Computed values

vdW-DF-C09 run on trigonal ordered MoSe1.5Te0.5 (P3m1, No. 156) finished: me* = 0.54 mₑ
WC run on trigonal Na3BrI2 (P-3m1, No. 164) finished: me* = 0.29 mₑ
LDA run on tetragonal MgCaNH (I41md, No. 109) finished: me* = 0.70 mₑ
PBE run on SnSi3O8 (Cmmm) finished: me* = 0.34 mₑ
GFN1-xTB (tight binding) run on orthorhombic ordered MoS0.5Se1.5 (Imm2, No. 44), -1% biaxial strain in the (010) plane (remark: doubtful: it relaxed to a cell whose proportions differ from the given one's by over 8%) finished: me* = 0.91 mₑ
PBE+D3(BJ) run on GeSi2N4 (Cc), -2% uniaxial strain along [001] finished: me* = 0.51 mₑ
PBEsol run on ordered InSe0.5S0.5, 2D sheet finished: me* = 0.21 mₑ
PW91 run on trigonal Au6Tl4S5 (P31m, No. 157) finished: me* = 0.32 mₑ
LDA run on rhombohedral Mg2Ge2N3Cl3 (R3, No. 146) finished: me* = 0.36 mₑ
PBEsol run on Ca2H3AsO6 (P-62m) finished: me* = 0.42 mₑ
PBE run on rhombohedral PbCdSSe (R3m, No. 160) finished: me* = 0.52 mₑ
PBEsol run on monoclinic SnSi5Ge6 (Cm, No. 8), +1% uniaxial strain along [010] (remark: doubtful: the gap is so narrow that the bands may be inverted) finished: me* = 0.28 mₑ
PBEsol run on defect chalcopyrite HgGa2Se4 (I-4), +0.75% uniaxial strain along [001] finished: me* = 0.10 mₑ
LDA run on cubic barium metatitanate, +2% uniaxial strain along [001] (remark: doubtful: the differences between the cells may be largely numerical noise or rounding) finished: me* = 0.54 mₑ [measured: unstrained BaTiO3 (P4mm): electron mass = 6.5 m_e]
PBE run on corundum-type diindium trioxide (R-3c, No. 167), +3% uniaxial strain along [0001], other dimensions held finished: me* = 0.14 mₑ [measured: unstrained In2O3 (Ia-3): electron mass = 0.3 m_e (density-of-states)]
PBEsol run on Pt2SnS2Te3Se, 2D sheet, +2.4% uniaxial strain along a shortest lattice vector (remark: doubtful) finished: me* = 0.95 mₑ